α-cristobalite SiO2(101) with 4.9 single silanols per nm², reaction O-H* + SiMe3(NEt2) → O-SiMe2(NEt2)* + CH4 (first ligand exchange), 1.63 nm² cell; r2SCAN+rVV10 (remark: this method missed its lab check on barriers); activation barrier from the adsorbed state 1.93 eV; transition state energy with respect to the isolated reactants 0.96 eV; barrier for the back reaction of the adsorbed products 3.03 eV; overall reaction barrier, maximum energy rise from any state to a subsequent state, including product desorption 1.93 eV
otherwise Br-covered Si(001)-2×1, reaction BH3(g) → BH2* + H* (dissociative adsorption) at the two atoms of one dimer (bare Si and bare Si), 2.36 nm² cell; RPBE//r2SCAN+rVV10 (remark: r2SCAN+rVV10 missed its lab check on barriers; a higher saddle may lie on the way; the saddle covers only a later part of the step); barrier height with respect to the start of the path 0.05 eV; transition state energy with respect to the isolated reactants -1.60 eV; reverse barrier 0.06 eV